First-principles data

LiCrSe2, (11-20)-oriented film, thickness ≈ 7 Å, indexed as {110} in the underlying cubic cell, Cu substituted for the outermost Li by HSEsol => net magnetization 0.75 μB per atom
FePt2Au (space group #166), (11-20) surface, 8.3 Å thick film by r2SCAN+rVV10 => net magnetization 1.01 μB per atom